DFT results

* formation of Ir(CO)₃* and CH₂CCH₂* from Ir(CH₂CCH₂)(CO)₃* on iridium (111) precovered with CH₃C at an areal density of 6.2 × 10¹⁴ cm⁻², 1.61 nm² cell: optB88-vdW//rev-vdW-DF2 (remark: the same calculation in rev-vdW-DF2 missed its lab check on clean surfaces' barriers; an adsorbed state may be short-lived) barrier height from the adsorbed reactant to the transition state 0.25 eV
* the reaction CH3OH* → CH3O* + H* on Ru(10-15) precovered with 1.8 acac per nm², 1.69 nm² cell, acac: acetylacetonate: r2SCAN+rVV10//rev-vdW-DF2 (remark: the same calculation in rev-vdW-DF2 missed its lab check on clean surfaces' barriers; the barrier may be too high, as the path starts above the reactants' lowest state) barrier height from the adsorbed reactant to the transition state 1.36 eV, reverse reaction barrier with respect to separately adsorbed products 2.01 eV
* reaction Al(acac)I2* → AlI2* + acac* on Al/Cu-terminated θ-CuAl2(101), acac: acetylacetonate: optB88-vdW//rev-vdW-DF2 (remark: the same calculation in rev-vdW-DF2 missed its lab check; the path may rise further; only an estimate, as no saddle converged) barrier height from the adsorbed reactant to the transition state 0.21 eV, E_TS − E(gas-phase reactant) -1.09 eV
* reaction Ti(CH3NCH2)(N(CH3)2)2(Cp)* → Ti(N(CH3)2)2(Cp)* + CH3NCH2* on Si/Ti-terminated C54-TiSi2(131) (axes a < b < c): rev-vdW-DF2 (remark: this method missed its lab check; a bond is so stretched that an adsorbate may be little more than its pieces; the barrier may be too low, as DFT didn't follow the whole path; an earlier saddle may be higher) barrier height from the adsorbed reactant to the transition state 0.32 eV
* the reaction CH3OH* → CH3O* + H* on Rh(111) precovered with 1.9 acac per nm², 1.57 nm² cell, acac: acetylacetonate: r2SCAN+rVV10//rev-vdW-DF2 (remark: the same calculation in rev-vdW-DF2 missed its lab check on clean surfaces' barriers; the barrier may be too high, as the path starts above the reactants' lowest state; the slab's lower magnetic state isn't used) barrier height from the adsorbed reactant to the transition state 1.15 eV, reverse reaction barrier with respect to separately adsorbed products 1.01 eV
* surface step Mo(acac)3* → Mo(CH₃C(O)CC(CH₃)O)(acac)2* + H* on a slab of Mo(110) carrying 6.8 preadsorbed NH per nm², 1.75 nm² cell, acac: acetylacetonate: RPBE//rev-vdW-DF2 (remark: the reactant is unbound in this method, so this means little) barrier height from the adsorbed reactant to the transition state 0.26 eV
* surface reaction CH₃CCHCCH₂(a) → CH₂CCHCCH₂(a) + H(a) on the Al termination of RuAl(100) in the presence of 7.4 preadsorbed Al atoms per nm², 1.07 nm² cell: optB88-vdW//rev-vdW-DF2 (remark: the same calculation in rev-vdW-DF2 missed its lab check on clean surfaces' barriers) barrier height from the adsorbed reactant to the transition state 1.35 eV, reverse reaction barrier with respect to separately adsorbed products 1.15 eV, ΔE_a,app (covered − clean), with gas-phase reference states -0.38 eV
* SiCl₂OH(ads) → SiClOH(ads) + Cl(ads) on Si-terminated Mo₅Si₃(110): optB88-vdW//rev-vdW-DF2 (remark: the same calculation in rev-vdW-DF2 missed its lab check) barrier height from the adsorbed reactant to the transition state 0.53 eV